DFT results

- the gas-phase dissociation Mo(PH3) → Mo + PH3: CCSD(T)//ωB97X-D3(BJ) (remark: not checked against measurements; a species has a lower, rearranged form) bond strength (BDE, 0 K) 0.15 eV
- removal of one chlorine atom from an isolated TiHCl3 molecule to leave TiHCl2: PBE0-D3(BJ)//ωB97X-D3(BJ) (remark: not checked against measurements) bond strength (BDE, 0 K) 4.12 eV
- the gas-phase dissociation AlMe(NH2)2 → AlMe(NH2) + NH2: ωB97M-V//ωB97X-D3(BJ) (remark: not checked against measurements) bond strength (BDE, 0 K) 4.71 eV
- Ru(C2H4)(CO)2 → Ru(C2H4)(CO) + CO (gas phase): B2GP-PLYP-D3(BJ)//ωB97X-D3(BJ) (remark: not checked against measurements; a ground state's spin is unsure) bond strength (BDE, 0 K) 2.02 eV
- gas-phase dissociation GaH(OMe) → GaH + OCH3: PBE0-D3(BJ)//ωB97X-D3(BJ) (remark: not checked against measurements) bond strength (BDE, 0 K) 2.26 eV
- the gas-phase dissociation SiHClBr2 → SiHClBr + Br: CCSD(T)//ωB97X-D3(BJ) (remark: not checked against measurements) bond strength (BDE, 0 K) 3.91 eV
- gas-phase dissociation HfCp2Me → HfCp2 + CH3: r2SCAN-D4//ωB97X-D3(BJ) (remark: not checked against measurements; a ground state's spin is unsure) bond strength (BDE, 0 K) 2.99 eV
- gas-phase dissociation W(OMe)2 → W(OMe) + OCH3: ωB97M-V//ωB97X-D3(BJ) (remark: not checked against measurements; a ground state's spin is unsure) bond strength (BDE, 0 K) 5.16 eV
- removal of one bromine atom from an isolated NbBr5 molecule to leave NbBr4: ωB97M-V//ωB97X-D3(BJ) (remark: not checked against measurements; far from the other functionals) bond strength (BDE, 0 K) 1.88 eV
- gas-phase dissociation ZnEt(NHtBu) → Zn(NHtBu) + C2H5: ωB97M-V//ωB97X-D3(BJ) (remark: not checked against measurements) bond strength (BDE, 0 K) 3.01 eV
- gas-phase dissociation Ti(NMe2)(OH) → Ti(NMe2) + OH: PBE0-D3(BJ)//ωB97X-D3(BJ) (remark: not checked against measurements; a ground state's spin is unsure) bond strength (BDE, 0 K) 5.09 eV
- gas-phase dissociation SiH2(thf) → SiH(thf) + H, thf: tetrahydrofuran: ωB97M-V//ωB97X-D3(BJ) (remark: not checked against measurements) bond strength (BDE, 0 K) 3.35 eV
- reaction Fe(NO)(g) → Fe(g) + NO(g): r2SCAN-D4//ωB97X-D3(BJ) (remark: not checked against measurements; a ground state's spin is unsure) bond strength (BDE, 0 K) 1.93 eV
- gas-phase dissociation MoOCl(OtBu) → MoOCl + OtBu: PBE0-D3(BJ)//ωB97X-D3(BJ) (remark: not checked against measurements) bond strength (BDE, 0 K) 4.14 eV
- gas-phase dissociation NHMe → CH3 + NH, parent molecule: methylaminyl radical: B2GP-PLYP-D3(BJ)//ωB97X-D3(BJ) (remark: not checked against measurements) bond strength (BDE, 0 K) 3.23 eV
- gas-phase dissociation SiCl2(NHMe2) → SiCl2 + HNMe2: B2GP-PLYP-D3(BJ)//ωB97X-D3(BJ) (remark: not checked against measurements) bond strength (BDE, 0 K) 1.22 eV
- gas-phase dissociation InMe2 → InMe + CH3: B2GP-PLYP-D3(BJ)//ωB97X-D3(BJ) (remark: not checked against measurements) bond strength (BDE, 0 K) 1.00 eV
- gas-phase dissociation AsH2(NEtMe) → AsH2 + NEtMe: r2SCAN-D4//ωB97X-D3(BJ) (remark: not checked against measurements) bond strength (BDE, 0 K) 1.98 eV
- removal of one fluorine atom from an isolated SiF3(OCH2CF3) molecule to leave SiF2(OCH2CF3): B2GP-PLYP-D3(BJ)//ωB97X-D3(BJ) (remark: not checked against measurements) bond strength (BDE, 0 K) 6.94 eV
- gas-phase dissociation Mo(NtBu)2H → Mo(NtBu)2 + H: ωB97M-V//ωB97X-D3(BJ) (remark: not checked against measurements; a ground state's spin is unsure) bond strength (BDE, 0 K) 3.14 eV
- gas-phase dissociation RhCp(NH3) → Rh(NH3) + Cp: r2SCAN-D4//ωB97X-D3(BJ) (remark: not checked against measurements) bond strength (BDE, 0 K) 3.51 eV
- the gas-phase dissociation Cu(OH)(Me-amd) → Cu(OH) + Me-amd, Me-amd: N,N'-dimethylacetamidinato: r2SCAN-D4//ωB97X-D3(BJ) (remark: not checked against measurements) bond strength (BDE, 0 K) 2.96 eV
- the gas-phase dissociation n-Si4H10 → SiH3SiH2SiH2SiH2 + H, parent molecule: tetrasilane: ωB97M-V//ωB97X-D3(BJ) (remark: not checked against measurements) bond strength (BDE, 0 K) 3.77 eV
- the gas-phase dissociation YCl2(OiPr) → YCl(OiPr) + Cl: B2GP-PLYP-D3(BJ)//ωB97X-D3(BJ) (remark: not checked against measurements) bond strength (BDE, 0 K) 5.24 eV